Computed values

Q: What does LAK on r²SCAN geometries give for an In atom (bonded to 5 O; 3.90 Å from the defect) at an O vacancy (charge +2; the missing O was bonded to 2 In and 1 Zn; nearest metals In at 2.5 Å, Zn at 2.6 Å, In at 2.7 Å, Ga at 3.3 Å and Ga at 3.6 Å) in a-InGaZnO$_{4}$ at a low density of 4.75 g/cm³ (remark: such values missed their lab check, which had only other elements; a learned potential made the glass; the structure isn't a minimum in HSE06; includes a lasting rearrangement of the glass; the sign means little, as η is near 1)?
A: The ¹¹⁵In C_Q is -121 MHz.